Crystal; Symmetry; System; Method; Remark; Result
hydroxylated anatase TiO2(001), with 4.7 terminal OH per nm²; -; "surface O atom (bonded to 2 Ti, and to Si of the adsorbate; 1.1 Å below the adsorbate-free surface's top heavy atom) beside intact adsorbed SiF4, coverage 0.78 per nm²"; r2SCAN on r2SCAN+rVV10 geometries; the real surface's full reconstruction is left out; "initial-state Bader charge of O (no core hole) -1.40 e; net Bader charge of the core-ionized oxygen atom, core-hole charge included -0.84 e"
adsorbed diethylzinc on clean GaP(110); -; coverage 0.80 per nm², intact; r2SCAN+rVV10; at best metastable, as a reacted form is lower in r2SCAN+rVV10; "E_def,surf 0.49 eV; energy cost of distorting the adsorbate from its free geometry to its adsorbed geometry 1.33 eV; interaction energy of the deformed adsorbate and surface -2.98 eV; non-local van der Waals contribution to the adsorption energy -0.48 eV"
initially bare Cu(111), then modified (added S: 13.7 per nm²); -; recoil ejection of S from the surface, kick along the outward normal to the S atom, which has 4 S-Cu bonds to the surface and is outermost, 0.66 nm² cell at 0 K, one trajectory after a recoil of 7.492 eV; r2SCAN molecular dynamics; -; PE gain (t = 127.1 fs) 6.18 eV
HfZrO4 (HZO); Pc, no. 7; defect pair of La substituting for Zr and C substituting for O, polar orthorhombic phase, Hf and Zr in alternate (001) planes, charge +1, at a 4-fold site of O, C1 symmetry, atom: the defect's C, with 2 O, 2 Hf, 1 Zr and 1 La as neighbours; r2SCAN; the structure may be metastable in r2SCAN; "highest single-atom vibrational wavenumber with all other atoms frozen 782 1/cm; Einstein-oscillator wavenumber ν̃_E for one atom vibrating along its second-stiffest axis in an otherwise rigid lattice 665 1/cm; Einstein wavenumber along the softest principal axis (all other atoms fixed) 517 1/cm"
amorphous InGaZnO4; -; "Zn atom (bonded to 3 O; 3.50 Å from the defect) at an O vacancy holding one H (charge -1; as H on metal; the missing O was bonded to 2 Ga and 1 Zn; nearest metals Ga at 1.4 Å, Zn at 1.9 Å, Ga at 2.3 Å, Ga at 3.0 Å and Zn at 3.4 Å)"; LAK on r2SCAN geometries; "such values missed their lab check; a learned potential made the glass; it may ionize in a larger cell; metals trap two of the electrons, and in HSE06 such forms are almost never as stable as charge +1"; ⁶⁷Zn C_Q 52.8 MHz
gas-phase dissociative ionization e⁻ + Ta(NtBu)Cl → TaCl + NtBu⁺ (rearranged) + 2 e⁻; -; -; CCSD(T)//ωB97X-D3(BJ); "not checked against measurements; includes a large, rough spin-orbit shift; a ground state's spin is unsure"; Eth (thermochemical, 0 K) 12.20 eV
bare cubic TaN(100), distorted; -; intact adsorbed NH3, coverage 0.65 per nm²; r2SCAN on r2SCAN+rVV10 geometries; "the thin slab distorts; the surface is metastable, as it has a lower form"; work function of the adsorbate-covered surface 2.84 eV
α-cristobalite SiO2(101) with a single-silanol surface concentration of 4.9 × 10¹⁴ cm⁻²; -; "reaction O-SiH2I* + O → O-SiHI* + OH (hydrogen abstraction by a radical; following O-H* + SiH2I2 → O-SiH2I* + HI; the grafted Si is bonded to one O of the surface), 1.63 nm² cell"; HSE06-D3(BJ)//r2SCAN+rVV10; not checked against measurements; E_rxn (non-interacting reactants to non-interacting products) -0.67 eV